- Mn3Ga2Al2 (space group C2/m), (100) surface, 12.1 Å film: DFT-r2SCAN mean nearest-neighbor separation 2.607 Å, film thickness (nucleus to nucleus) 11.49 Å, smallest interatomic separation 2.551 Å
- monoclinic Co₂Ni₈Zn (001) surface (space group C2/m, #12), 10.6 Å film: DFT-r2SCAN mean nearest-neighbor separation 2.404 Å, film thickness (nucleus to nucleus) 10.01 Å, smallest interatomic separation 2.345 Å